Simulation summary

Within r²SCAN+SOC, LiSr₂ScB₄O₁₀ [P2₁/c] is found to have a r2SCAN E_g w/ SOC of 5.40 eV.

CaCo4Sn12 [Im-3] was studied in r2SCAN meta-GGA, where its density of states at the Fermi level equals 0.54 per eV per atom.

Within r²SCAN+rVV10, Cu(C₃H₄O₃N)₂·2H₂O [P1̄] is found to have a conduction-band effective mass of 25.00 m₀.

Y₂Zn₃Si [Pmm2] was studied in r2SCAN meta-GGA, where its 450 nm reflectance equals 31 %, its 550 nm reflectance equals 42 %, its 633 nm reflectance equals 53 % and its 650 nm reflectance equals 54 %.